Calculated properties

spinel NiCo₂S₄
functional: PBEsol
density of states N(E) averaged over approximately EF ± 0.4 eV: 0.520 states/eV per atom

WCrO4 (P-421m), +3% biaxial strain in the (110) plane
functional: PBEsol
density of states N(E) averaged over approximately EF ± 0.4 eV: 0.205 states/eV per atom
largest local spin magnetic moment μ_spin: 1.597 μ_B
energy difference ΔE with respect to the unstrained lattice: 30.03 meV/atom
mean in-plane stress σ∥ (positive = tensile): 15.12 GPa

tetragonal SrV₂C₂ (P4mm), NM calculation
functional: r2SCAN
density of states N(E) averaged over approximately EF ± 0.4 eV: 0.630 states/eV per atom

trigonal AgAu₆Al₅ (P3m1)
functional: PBEsol
density of states N(E) averaged over approximately EF ± 0.4 eV: 0.319 states/eV per atom

Td-WTe₂, applied [010]–[100] shear of +0.75%
functional: PBE+D3(BJ)
density of states N(E) averaged over approximately EF ± 0.4 eV: 0.290 states/eV per atom
energy difference ΔE with respect to the unstrained lattice: 0.237 meV/atom
shearing stress (τ): 0.407 GPa

tetragonal SnZnO₂ (P4mm), external pressure of 1.5 GPa
functional: r2SCAN+rVV10
density of states N(E) averaged over approximately EF ± 0.4 eV: 0.147 states/eV per atom

rhombohedral TaCo₃ (R3̄m), under uniaxial strain of +3% in the [0001] direction
functional: PBE
density of states N(E) averaged over approximately EF ± 0.4 eV: 1.165 states/eV per atom
energy difference ΔE with respect to the unstrained lattice: 12.32 meV/atom
axial stress under uniaxial loading (tensile positive): 11.11 GPa

orthorhombic ZrTaSi₂ (Pmm2), external pressure of 2.5 GPa
functional: PBEsol
density of states N(E) averaged over approximately EF ± 0.4 eV: 0.470 states/eV per atom

orthorhombic ScBN₂ (Amm2)
functional: vdW-DF-C09
density of states N(E) averaged over approximately EF ± 0.4 eV: 0.043 states/eV per atom

RuIrO4 (P21/c)
functional: r2SCAN
density of states N(E) averaged over approximately EF ± 0.4 eV: 0.554 states/eV per atom

simple cubic Sn
functional: PBE
density of states N(E) averaged over approximately EF ± 0.4 eV: 0.582 states/eV per atom
G_Hill: 12.73 GPa
Young's modulus (Voigt–Reuss–Hill average): 35.00 GPa
Γ-point frequency of the computational cell's topmost phonon branch: 108.7 cm-1
observed: Sn (I41/amd): shear modulus 20 GPa, Young's modulus 45 GPa (approximate)

trigonal PdNi₆Cu₂Sn₃ (P3̄m1), external pressure of 3 GPa
functional: r2SCAN
density of states N(E) averaged over approximately EF ± 0.4 eV: 0.529 states/eV per atom

orthorhombic MnFe₂Co₂Ni₇ (Amm2)
functional: PBE
density of states N(E) averaged over approximately EF ± 0.4 eV: 0.779 states/eV per atom
spin polarization near EF: -31.56 %
largest local spin magnetic moment μ_spin: 3.351 μ_B

CrN (I4/mmm), -1% uniaxial strain along [001]
functional: revPBE
remark: doubtful
density of states N(E) averaged over approximately EF ± 0.4 eV: 0.515 states/eV per atom

Nb3TiO8 (P2/m), +1.5% uniaxial strain along [001]
functional: LDA
density of states N(E) averaged over approximately EF ± 0.4 eV: 0.455 states/eV per atom

SrCa3Si8 (C222)
functional: r2SCAN
remark: doubtful
density of states N(E) averaged over approximately EF ± 0.4 eV: 0.256 states/eV per atom

monoclinic HfZr₂Ti₃N₆ (Cm), (001) plane strained biaxially by +3%, remaining dimensions unchanged
functional: optB88-vdW
density of states N(E) averaged over approximately EF ± 0.4 eV: 0.420 states/eV per atom

trigonal Ti₄SSe₆Te (P3m1), at the lattice parameters of Hf₄SSe₆Te
functional: r2SCAN
remark: doubtful
density of states N(E) averaged over approximately EF ± 0.4 eV: 0.254 states/eV per atom

monoclinic VNb₂N₃ (C2/m)
functional: PBEsol
density of states N(E) averaged over approximately EF ± 0.4 eV: 0.569 states/eV per atom

monoclinic Co₃PtSiGe (Pm), at the lattice parameters of Co₃NiSiGe
functional: PBE
density of states N(E) averaged over approximately EF ± 0.4 eV: 0.754 states/eV per atom
spin polarization near EF: -19.83 %
largest local spin magnetic moment μ_spin: 0.657 μ_B

trigonal HfZrMoN₃ (P3m1)
functional: r2SCAN+SOC
density of states N(E) averaged over approximately EF ± 0.4 eV: 0.281 states/eV per atom

hexagonal ZrMoCS (P6̄m2), 0% unlike-species pairs, P6̄m2 ordering
functional: PBEsol
density of states N(E) averaged over approximately EF ± 0.4 eV: 0.526 states/eV per atom
E_rel (reference: P6̄m2 ordering, 100% unlike pairs): 40.27 meV/atom

monoclinic Hf₃NbSe₈ (C2/m)
functional: vdW-DF-cx
remark: doubtful
density of states N(E) averaged over approximately EF ± 0.4 eV: 0.330 states/eV per atom

tetragonal NbP₄ (P4/mmm)
functional: r2SCAN
density of states N(E) averaged over approximately EF ± 0.4 eV: 0.369 states/eV per atom
Γ-point frequency of the computational cell's topmost phonon branch: 466.9 cm-1